Simulation summary

formula, symmetry, theory, result
LaCuSeS, P21/c, r²SCAN, quadrupole coupling size (Cu) 10.1 MHz; highest NQR line (Cu) 5.14 MHz; field gradient Vzz (Se) 17.0 ×10²¹ V/m²; field gradient's asymmetry (Se) 0.45; field gradient Vzz (S) 4.23 ×10²¹ V/m²; field gradient's asymmetry (S) 0.59
SrAlBi, Pnma, r2SCAN+rVV10, quadrupole coupling size (Al) 10.0 MHz; highest NQR line (Al) 2.66 MHz; field gradient Vzz (Bi) 55.6 ×10²¹ V/m²; field gradient's asymmetry (Bi) 0.45; quadrupole coupling size (Bi) 567 MHz; highest NQR line (Bi) 92.9 MHz
BiSb, Imm2, r2SCAN+rVV10, quadrupole coupling size (Sb) 65.9 MHz; highest NQR line (Sb) 19.4 MHz
Ni4PdCu, C2/m, r²SCAN, quadrupole coupling size (Cu) 5.84 MHz; highest NQR line (Cu) 2.95 MHz
C12H10O2S2, P2_1/c, r2SCAN+rVV10, quadrupole coupling size (S) 26.9 MHz; highest NQR line (S) 13.7 MHz
CsGaCr2O8, C2/m, r²SCAN, quadrupole coupling size (Ga) 4.55 MHz; highest NQR line (Ga) 2.38 MHz; field gradient Vzz (Cr) 0.73 ×10²¹ V/m²; field gradient's asymmetry (Cr) 0.31; quadrupole coupling size (Cr) 2.64 MHz; highest NQR line (Cr) 1.34 MHz
Pd6GeSb2, P-62m, r²SCAN, quadrupole coupling size (Sb) 167 MHz; highest NQR line (Sb) 50.0 MHz
Na2Al2Si3O10·2H2O, Fdd2, r²SCAN, quadrupole coupling size (Al) 1.45 MHz; highest NQR line (Al) 0.424 MHz